{"compound": "magnesium cadmium zinc oxide Mg3Cd2Zn3O8", "space_group": "P3m1, no. 156", "method": "MACE-MPA-0 (machine-learned potential)", "bulk modulus B0 [GPa]": 105}
{"compound": "Ir-Co-Cu-Al compound IrCoCu2Al4", "space_group": "Cmm2, no. 35", "method": "MACE-MPA-0 (machine-learned potential)", "bulk modulus B0 [GPa]": 172}
{"compound": "L10 FeNi", "method": "PBEsol", "bulk modulus B0 [GPa]": 204}
{"compound": "rock-salt VC", "space_group": "Fm-3m", "method": "PBEsol", "bulk modulus B0 [GPa]": 330}
{"compound": "zinc-blende GeSn", "method": "r2SCAN", "bulk modulus B0 [GPa]": 55}
{"compound": "Cs4SnWCl12", "space_group": "P4/mmm", "method": "PET-MAD-S 1.6 (machine-learned potential)", "bulk modulus B0 [GPa]": 11}
{"compound": "BInSb2", "space_group": "P3m1, no. 156", "method": "PBEsol", "bulk modulus B0 [GPa]": 57}
{"compound": "RuV3O8", "space_group": "Pmmm", "method": "PET-OMat-S (machine-learned potential)", "remark": "doubtful: it relaxed to a cell whose proportions differ from the given one's by over 8%", "bulk modulus B0 [GPa]": 227}